the gas-phase reaction Ga(nBu)Cl2 → GaHCl2 + C4H8 (C4H8: 1-butene) was studied in ωB97M(2)//PBE0-D3(BJ) (remark: the same calculation in ωB97M-V missed its lab check), where its ΔH‡_298K for a single step equals 176.4 kJ/mol.
Within HSEsol, gallium incorporated on the silicon sublattice in quartz (SiO2) (space group P3221) (in its lowest form at each charge) (remark: the supercell may bias an open shell's anisotropy; not checked against measurements) is found to have a dE_f/dε for biaxial strain in the (001) plane, tension positive, q = 0 of -43 meV/%, a strain derivative of the defect formation energy for uniaxial stress along [100] (tensile strain positive), charge state 0, minimum over defect orientations of -28 meV/% and a strain derivative of the defect formation energy for uniaxial stress along [100] (tensile strain positive), charge state 0, maximum over defect orientations of -3 meV/%.
the W-doped Σ11(113)[1-10] symmetric tilt grain boundary in bcc Mo (substituting for Mo, 3.04 solute atoms per nm²) was studied in r2SCAN meta-GGA (remark: the solute's site lies off the boundary plane), where its d_min(W-Mo) equals 2.67 Å, its Bader partial charge on the W solute equals -0.14 e and its segregation-induced normal expansion of the grain boundary, relative to the undecorated boundary equals 0.01 Å.
An In atom (bonded to 5 O at 2.08 to 2.16 Å) in amorphous multicomponent oxide with In, Ga and Zn cations in a mole ratio of 1:3:2 (defect-free, quenched sample 7) was studied in LAK on r²SCAN geometries (remark: such values missed their lab check, which had only other elements; a learned potential made the glass), where its ¹¹⁵In NQCC (C_Q) equals 256 MHz.